Calculated properties

Calculations on tetragonal AgLiF$_{5}$ (I-4) with r2SCAN meta-GGA yield an optical dielectric constant (real part, 633 nm) of 2.0 and an ε$_{2}$ at 633 nm of 0.41.
Calculations on alpha-SnO with r2SCAN+rVV10 yield an optical dielectric constant (real part, 633 nm) of 10 and an ε$_{2}$ at 633 nm of 0.00.
Calculations on tetragonal Ir$_{3}$Fe (I4/mmm) with r2SCAN meta-GGA yield an optical dielectric constant (real part, 633 nm) of -5.3 and an ε$_{2}$ at 633 nm of 43.
Calculations on tetragonal InTiHf$_{2}$ (I4/mmm) with r2SCAN meta-GGA yield an optical dielectric constant (real part, 633 nm) of 0.25 and an ε$_{2}$ at 633 nm of 23.
Calculations on CaLaPd2In4 (Amm2) with r2SCAN meta-GGA yield an optical dielectric constant (real part, 633 nm) of -0.14 and an ε$_{2}$ at 633 nm of 19.
With r2SCAN meta-GGA, we obtain for cubic ZnIr$_{2}$Hf (Fm-3m) an optical dielectric constant (real part, 633 nm) of -7.8 and an ε$_{2}$ at 633 nm of 27.
With r2SCAN meta-GGA, we obtain for MgZn3 (R-3m) an optical dielectric constant (real part, 633 nm) of -24 and an ε$_{2}$ at 633 nm of 30.
With r2SCAN+rVV10, we obtain for orthorhombic LaCa$_{2}$Se$_{3}$ (Immm) an optical dielectric constant (real part, 633 nm) of 2.1 and an ε$_{2}$ at 633 nm of 1.6.
Calculations on Zr3InB (Pm-3m) with r2SCAN meta-GGA yield an optical dielectric constant (real part, 633 nm) of 17 and an ε$_{2}$ at 633 nm of 18.
With r2SCAN+rVV10, we obtain for AgSn2GeTe4 (P2/m) an optical dielectric constant (real part, 633 nm) of -4.6 and an ε$_{2}$ at 633 nm of 29.
With r2SCAN meta-GGA, we obtain for hexagonal SnMg$_{14}$Sb (P-6m2) an optical dielectric constant (real part, 633 nm) of -32 and an ε$_{2}$ at 633 nm of 23.
Calculations on tetragonal Al$_{9}$MgSc$_{2}$ (P4/mmm) with r2SCAN meta-GGA yield an optical dielectric constant (real part, 633 nm) of -4.2 and an ε$_{2}$ at 633 nm of 48.
Calculations on monoclinic NbTi$_{5}$C$_{5}$ (C2/m) with r2SCAN meta-GGA yield an optical dielectric constant (real part, 633 nm) of 1.5 and an ε$_{2}$ at 633 nm of 17.
With r2SCAN meta-GGA, we obtain for YGe2 (Cmmm) an optical dielectric constant (real part, 633 nm) of -4.4 and an ε$_{2}$ at 633 nm of 16.
Calculations on ScNiSi2 (Cmcm) with r2SCAN meta-GGA yield an optical dielectric constant (real part, 633 nm) of 6.7 and an ε$_{2}$ at 633 nm of 17.
With r2SCAN meta-GGA, we obtain for ZrCu3Ga (P21/m) an optical dielectric constant (real part, 633 nm) of -3.9 and an ε$_{2}$ at 633 nm of 19.
With r2SCAN meta-GGA, we obtain for hexagonal Zr$_{5}$Ge$_{3}$N (P6$_{3}$/mcm) an optical dielectric constant (real part, 633 nm) of 9.8 and an ε$_{2}$ at 633 nm of 19.
With r2SCAN meta-GGA, we obtain for tetragonal AlNbRu$_{2}$ (P4/mmm) an optical dielectric constant (real part, 633 nm) of 28 and an ε$_{2}$ at 633 nm of 24.
Calculations on monoclinic LaCa$_{2}$BaTe$_{4}$ (P2/m) with r2SCAN+rVV10 yield an optical dielectric constant (real part, 633 nm) of 5.0 and an ε$_{2}$ at 633 nm of 0.59.
Calculations on CrPdP (P-62m) with r2SCAN meta-GGA yield an optical dielectric constant (real part, 633 nm) of 6.1 and an ε$_{2}$ at 633 nm of 20.
Calculations on trigonal Ga$_{4}$Zn$_{2}$Ag$_{3}$ (P3m1) with r2SCAN meta-GGA yield an optical dielectric constant (real part, 633 nm) of -33 and an ε$_{2}$ at 633 nm of 28.
Calculations on tetragonal Al$_{3}$GaCu$_{12}$ (P4/mmm) with r2SCAN meta-GGA yield an optical dielectric constant (real part, 633 nm) of -8.3 and an ε$_{2}$ at 633 nm of 4.1.
Calculations on orthorhombic CuNi$_{2}$Hf$_{2}$ (Immm) with r2SCAN meta-GGA yield an optical dielectric constant (real part, 633 nm) of -3.3 and an ε$_{2}$ at 633 nm of 22.
With r2SCAN+rVV10, we obtain for rhombohedral NbZr$_{3}$Te$_{8}$ (R-3m) an optical dielectric constant (real part, 633 nm) of 2.5 and an ε$_{2}$ at 633 nm of 5.0.
With r2SCAN meta-GGA, we obtain for tetragonal Pd$_{6}$MgLa (P4/mmm) an optical dielectric constant (real part, 633 nm) of 3.7 and an ε$_{2}$ at 633 nm of 17.
With r2SCAN meta-GGA, we obtain for hexagonal ZnNiHf (P-62m) an optical dielectric constant (real part, 633 nm) of 10 and an ε$_{2}$ at 633 nm of 26.
Calculations on orthorhombic MnCeSi$_{2}$ (Cmcm) with r2SCAN meta-GGA yield an optical dielectric constant (real part, 633 nm) of 6.6 and an ε$_{2}$ at 633 nm of 19.
With r2SCAN meta-GGA, we obtain for tetragonal Zn$_{2}$MgBa$_{3}$ (P4/mmm) an optical dielectric constant (real part, 633 nm) of -3.3 and an ε$_{2}$ at 633 nm of 14.
Calculations on trigonal RuFeV (P-3m1) with r2SCAN meta-GGA yield an optical dielectric constant (real part, 633 nm) of 10 and an ε$_{2}$ at 633 nm of 32.
Calculations on cubic AuCa$_{3}$Sr (Pm-3m) with r2SCAN meta-GGA yield an optical dielectric constant (real part, 633 nm) of -7.9 and an ε$_{2}$ at 633 nm of 7.6.
With r2SCAN meta-GGA, we obtain for hexagonal CuCo$_{3}$Zr$_{2}$ (P6$_{3}$/mmc) an optical dielectric constant (real part, 633 nm) of -7.0 and an ε$_{2}$ at 633 nm of 30.
Calculations on hexagonal CuTmSi (P6$_{3}$/mmc) with r2SCAN meta-GGA yield an optical dielectric constant (real part, 633 nm) of -9.8 and an ε$_{2}$ at 633 nm of 19.